Calculated properties

We ran r2SCAN+rVV10 on FeNi3(110)/NiO(100) (remark: this method failed a lab check: work of separation) and found that its work per unit area to separate the interface into two free surfaces is 1.95 J/m2.
When CaAl4O7(110)/NaYS2(0001) is calculated with r2SCAN+rVV10, the work per unit area to separate the interface into two free surfaces is 1.04 J/m2, the shortest nearest-neighbour distance across the interface is 2.09 Å and the interface dipole Δ is 2.50 eV.
When Mo2C on H-terminated diamond(110) is calculated with r2SCAN with HSE06 band edges (remark: this method failed its lab check), the Schottky barrier height for electrons is 4.87 eV and the Schottky barrier height for holes is 0.42 eV.
When Pnma PtSi(101) on Pnma SnS(100) is calculated with r2SCAN+rVV10, the shortest nearest-neighbour distance across the interface is 2.49 Å and the interface dipole Δ is 0.89 eV.